Simulation summary

* PdNi2Si3 in P4mm, -2% uniaxial strain along [100]: LDA cell volume per atom 12 Å^3/atom
* B3AlP3As in P3m1: LDA (remark: doubtful: the gap is so narrow that the bands may be crossed or inverted) calculated direct gap Eg,dir 1.167 eV
* 2H-WSSe in P63mc, (0001) in-plane biaxial strain of -1%: optB88-vdW cell volume per atom 19 Å^3/atom
* TaTiN2 in Imm2, on the lattice of TaVN2: PBE electronic DOS in a window of about ±0.2 eV centered on the Fermi energy 0.627 states/eV per atom, mean Fermi speed 2.685 10⁵ m/s